First-principles data

We ran rev-vdW-DF2 on W(110) with F at the transition state for inward diffusion (F coverage 10.5 nm⁻² (6 per cell), least strongly bound atom between its lowest-energy surface and subsurface (depth ≤ 2.15 Å) sites, others stay on the surface) (remark: the saddle leads to a state with another adatom moved) and found that its vertical offset of F above the highest atoms of the clean substrate is -0.50 angstrom, its nearest F–W separation is 2.01 angstrom, its F-to-nearest-F distance is 2.32 angstrom, its d(F–F) to the nearest other atom of the adlayer is 2.32 angstrom and its F Bader charge is -0.81 e.
We ran rev-vdW-DF2 on the transition state for diffusion of F into the Si/Ti-terminated TiSi(210) surface (axes b < c < a, 1.0 F atoms/nm², between its most stable site up to 2.15 Å deep and that 2.15 to 4.3 Å deep) (remark: the saddle leads to a state with a displaced host atom) and found that its vertical offset of F above the highest atoms of the clean substrate is -1.88 angstrom, its nearest F–Ti separation is 2.01 angstrom and its F Bader charge is -0.85 e.
When the transition state for diffusion of F into the Al-terminated γ-TiAl(110) surface (indices of the four-atom cell, the most weakly bound atom of an adsorbed layer of 10.2 F atoms/nm² (7 per cell), with the others left on the surface, between its most stable site on the surface and that up to 2.15 Å deep) is calculated with rev-vdW-DF2, the vertical offset of F above the highest atoms of the clean substrate is -2.34 angstrom, the nearest F–Al separation is 1.84 angstrom, the nearest F–Ti separation is 2.15 angstrom, the d(F–F) to the nearest other atom of the adlayer is 2.46 angstrom and the F Bader charge is -0.96 e.